Simulation summary

Task: estimate the PET-MAD-S 1.6 (machine-learned potential) result for HfSiC2 (P63mc).
Answer: volume per atom 13.1 Å³ per atom

Task: estimate the SevenNet-0 (machine-learned potential) result for tetragonal Pb3ZrPtO7 (#107).
Answer: formation energy -1.46 eV atom⁻¹